trigonal AcCrUO₆ (space group P-31c) / r2SCAN+U / mean net atomic charge of Cr from Bader analysis: 1.87 e / mean net atomic charge of Ac from Bader analysis: 2.41 e / mean net atomic charge of U from Bader analysis: 2.98 e / mean net atomic charge of O from Bader analysis: -1.21 e
monoclinic In₂Mo₂O₇(SeO₃)₂·H₂O (space group C2/c) / r²SCAN / mean net atomic charge of In from Bader analysis: 2.08 e / mean net atomic charge of Mo from Bader analysis: 2.79 e / mean net atomic charge of H from Bader analysis: 0.65 e / mean net atomic charge of Se from Bader analysis: 2.12 e / mean net atomic charge of O from Bader analysis: -1.09 e
α-HgI₂ (space group P4₂/nmc) / r2SCAN+rVV10 / mean net atomic charge of Hg from Bader analysis: 0.44 e / mean net atomic charge of I from Bader analysis: -0.22 e
monoclinic As₂Se₂S (space group C2/m) / r2SCAN+rVV10 / mean net atomic charge of As from Bader analysis: 0.68 e / mean net atomic charge of Se from Bader analysis: -0.37 e / mean net atomic charge of S from Bader analysis: -0.60 e
tetragonal Sr₃Cu₂O₆ (space group I4/mmm) / r²SCAN / mean net atomic charge of Sr from Bader analysis: 1.60 e / mean net atomic charge of Cu from Bader analysis: 1.27 e / mean net atomic charge of O from Bader analysis: -1.22 e
RhIrCuSn (space group F-43m) / r²SCAN / mean net atomic charge of Rh from Bader analysis: -0.42 e / mean net atomic charge of Ir from Bader analysis: -0.84 e / mean net atomic charge of Cu from Bader analysis: 0.28 e / mean net atomic charge of Sn from Bader analysis: 0.97 e
tetragonal SrCu₂Zn₂ (space group I4/mmm) / r²SCAN / mean net atomic charge of Sr from Bader analysis: 1.37 e / mean net atomic charge of Cu from Bader analysis: -0.58 e / mean net atomic charge of Zn from Bader analysis: -0.11 e
monoclinic RaFe₂Se₃ (space group Pm) / r2SCAN+rVV10 / mean net atomic charge of Ra from Bader analysis: 1.55 e / mean net atomic charge of Fe from Bader analysis: 0.76 e / mean net atomic charge of Se from Bader analysis: -1.02 e
tetragonal CaSc₂Ni₂ (space group P4/mbm) / r²SCAN / mean net atomic charge of Ca from Bader analysis: 1.11 e / mean net atomic charge of Sc from Bader analysis: 1.35 e / mean net atomic charge of Ni from Bader analysis: -1.91 e
orthorhombic ScWMo (space group Imma) / r²SCAN / mean net atomic charge of Sc from Bader analysis: 1.53 e / mean net atomic charge of W from Bader analysis: -0.89 e / mean net atomic charge of Mo from Bader analysis: -0.64 e
tetragonal YSc₂Ru (space group P4/mmm) / r²SCAN / mean net atomic charge of Y from Bader analysis: -0.04 e / mean net atomic charge of Sc from Bader analysis: 1.17 e / mean net atomic charge of Ru from Bader analysis: -2.31 e
tetragonal La₅Cu₂Sb (space group I4/mcm) / r²SCAN / mean net atomic charge of La from Bader analysis: 0.96 e / mean net atomic charge of Cu from Bader analysis: -1.47 e / mean net atomic charge of Sb from Bader analysis: -1.84 e
monoclinic Zr₃CS₃ (space group P2₁/m) / r²SCAN / mean net atomic charge of Zr from Bader analysis: 1.94 e / mean net atomic charge of C from Bader analysis: -2.21 e / mean net atomic charge of S from Bader analysis: -1.21 e
orthorhombic BaSrZn₃ (space group Cmcm) / r2SCAN+rVV10 / mean net atomic charge of Ba from Bader analysis: 0.97 e / mean net atomic charge of Sr from Bader analysis: 1.35 e / mean net atomic charge of Zn from Bader analysis: -0.77 e
SrPtAsO6 (space group P312) / r²SCAN / mean net atomic charge of Sr from Bader analysis: 1.72 e / mean net atomic charge of Pt from Bader analysis: 1.80 e / mean net atomic charge of As from Bader analysis: 2.83 e / mean net atomic charge of O from Bader analysis: -1.06 e
Sc6Cu5Al (space group Cmmm) / r²SCAN / mean net atomic charge of Sc from Bader analysis: 1.47 e / mean net atomic charge of Cu from Bader analysis: -1.53 e / mean net atomic charge of Al from Bader analysis: -1.20 e
monoclinic NiRh₃Se₈ (space group C2/m) / r2SCAN+rVV10 / mean net atomic charge of Ni from Bader analysis: 0.48 e / mean net atomic charge of Rh from Bader analysis: 0.30 e / mean net atomic charge of Se from Bader analysis: -0.17 e
monoclinic TlMgSbTe₃ (space group P2₁/m) / r2SCAN+rVV10 / mean net atomic charge of Tl from Bader analysis: 0.48 e / mean net atomic charge of Mg from Bader analysis: 1.59 e / mean net atomic charge of Sb from Bader analysis: 0.64 e / mean net atomic charge of Te from Bader analysis: -0.90 e
monoclinic KNa₂SnF₈ (space group P2/m) / r²SCAN / mean net atomic charge of K from Bader analysis: 0.92 e / mean net atomic charge of Na from Bader analysis: 0.91 e / mean net atomic charge of Sn from Bader analysis: 2.84 e / mean net atomic charge of F from Bader analysis: -0.70 e
monoclinic NpNbO₄ (space group C2/c) / r2SCAN+U / mean net atomic charge of Np from Bader analysis: 2.27 e / mean net atomic charge of Nb from Bader analysis: 2.77 e / mean net atomic charge of O from Bader analysis: -1.26 e
monoclinic RhPt₃B₂ (space group C2/m) / r²SCAN / mean net atomic charge of Rh from Bader analysis: -0.08 e / mean net atomic charge of Pt from Bader analysis: -0.26 e / mean net atomic charge of B from Bader analysis: 0.43 e
Sc2Mg3Fe2 (space group Cmmm) / r²SCAN / mean net atomic charge of Sc from Bader analysis: 1.35 e / mean net atomic charge of Mg from Bader analysis: 0.20 e / mean net atomic charge of Fe from Bader analysis: -1.66 e
C6H8KN5O2 (space group C2/c) / r2SCAN+rVV10 / mean net atomic charge of K from Bader analysis: 0.88 e / mean net atomic charge of C from Bader analysis: 0.35 e / mean net atomic charge of O from Bader analysis: -1.29 e / mean net atomic charge of N from Bader analysis: -0.63 e / mean net atomic charge of H from Bader analysis: 0.35 e
orthorhombic CaSbO₂At (space group Cmcm) / r²SCAN / mean net atomic charge of Ca from Bader analysis: 1.59 e / mean net atomic charge of Sb from Bader analysis: 1.85 e / mean net atomic charge of O from Bader analysis: -1.37 e / mean net atomic charge of At from Bader analysis: -0.71 e